{"formula": "SnHfCaBaO6", "sg": "I-4", "xc": "GGA-PBEsol", "ρ [g/cc]": 7.040, "average nearest-neighbor distance ⟨dNN⟩ [Å]": 2.172, "lattice parameter a [Å]": 5.710, "unit cell dimension c [Å]": 8.255, "Hf–neighbour distance averaged over the 6 closest atoms [Å]": 2.075, "Sn–neighbour distance averaged over the 6 closest atoms [Å]": 2.065}
{"formula": "NbTiBa2O6", "sg": "Fm-3m", "xc": "GGA-PBEsol", "ρ [g/cc]": 6.491, "average nearest-neighbor distance ⟨dNN⟩ [Å]": 2.180, "lattice parameter a [Å]": 8.059, "Ba–neighbour distance averaged over the 12 closest atoms [Å]": 2.849}
{"formula": "ordered CsPbBr2.5Cl0.5", "sg": "I4/mmm", "xc": "GGA-PBEsol", "ρ [g/cc]": 4.677, "average nearest-neighbor distance ⟨dNN⟩ [Å]": 3.130, "lattice parameter a [Å]": 8.309, "unit cell dimension c [Å]": 11.47, "Br–neighbour distance averaged over the 2 closest atoms [Å]": 2.937, "Cl–neighbour distance averaged over the 2 closest atoms [Å]": 2.802}
{"formula": "Ba4HfZr3S12", "sg": "P-1", "xc": "r²SCAN", "ρ [g/cc]": 4.606, "average nearest-neighbor distance ⟨dNN⟩ [Å]": 2.662, "lattice parameter a [Å]": 7.028, "lattice constant b [Å]": 7.107, "unit cell dimension c [Å]": 10.01, "Zr–neighbour distance averaged over the 6 closest atoms [Å]": 2.550}
{"formula": "ordered Hf0.5Zr0.5STe0.25Se0.75", "sg": "P1", "xc": "GGA-PBEsol", "ρ [g/cc]": 4.631, "average nearest-neighbor distance ⟨dNN⟩ [Å]": 2.451, "lattice parameter a [Å]": 6.758, "lattice constant b [Å]": 6.760, "unit cell dimension c [Å]": 8.377, "Se–neighbour distance averaged over the 2 closest atoms [Å]": 2.516}
{"formula": "Zn3Tl", "sg": "Immm", "xc": "GGA-PBEsol", "ρ [g/cc]": 8.979, "average nearest-neighbor distance ⟨dNN⟩ [Å]": 2.678, "lattice parameter a [Å]": 2.865, "lattice constant b [Å]": 5.277, "unit cell dimension c [Å]": 9.801, "Tl–neighbour distance averaged over the 12 closest atoms [Å]": 3.072}
{"formula": "TiSnO4", "sg": "Pmmm", "xc": "GGA-PBEsol", "ρ [g/cc]": 5.658, "average nearest-neighbor distance ⟨dNN⟩ [Å]": 1.987, "lattice parameter a [Å]": 3.072, "lattice constant b [Å]": 6.631, "unit cell dimension c [Å]": 6.644, "Sn–neighbour distance averaged over the 6 closest atoms [Å]": 2.038}
{"formula": "ordered Mg0.25Zn0.75SiN2", "sg": "P1", "xc": "GGA-PBEsol", "ρ [g/cc]": 4.451, "average nearest-neighbor distance ⟨dNN⟩ [Å]": 1.818, "lattice parameter a [Å]": 5.023, "lattice constant b [Å]": 5.248, "unit cell dimension c [Å]": 6.295, "Zn–neighbour distance averaged over the 4 closest atoms [Å]": 2.043}